First-principles data

formula, space group, functional, result
BaPtCuGa intermetallic, #160, r²SCAN, absorption of a small sphere in water (400 to 700 nm) 30 μm²/μm³; absorption of a small sphere in water (700 to 1350 nm) 5.9 μm²/μm³
Cd3Zn3(BO3)4, R3, r²SCAN, volume 11 Å³/atom
InAgGeSe4, #82, r²SCAN+rVV10, electron mass (in the ab plane) 0.15 m_e; electron mass (along c) 0.18 m_e
KTe3O6F, R-3, r²SCAN, shear modulus 16.3 GPa; Young's modulus 42.3 GPa; Poisson ratio 0.30; density 4.89 g/cm³; hydrostatic bulk modulus 28.1 GPa; universal anisotropy index 2.3
ScHf2N2, Immm, r²SCAN, states at the Fermi level per eV per atom of its element (Sc 3d) 0.65; states at the Fermi level per eV per atom of its element (Hf 5d) 0.68; states at the Fermi level per eV per atom of its element (N 2p) 0.085
Ba5B4TeO14, #128, HSE, theoretical least direct gap 4.73 eV; theoretical band gap with spin-orbit coupling 4.66 eV; theoretical least direct gap with spin-orbit coupling 4.74 eV
francium magnesium aluminum fluoride FrMgAlF6, #74, r²SCAN, electron effective mass 0.45 m_e
Li4Tl3Pb intermetallic, #139, r²SCAN, plasma frequency 7.23 eV; rms Fermi velocity 10.9 ×10⁵ m/s; resistivity times mean free path 11.0 ×10⁻¹⁶ Ω m²; lowest plasma frequency 6.66 eV; highest plasma frequency 8.25 eV; resistivity times mean free path along best axis 9.25 ×10⁻¹⁶ Ω m²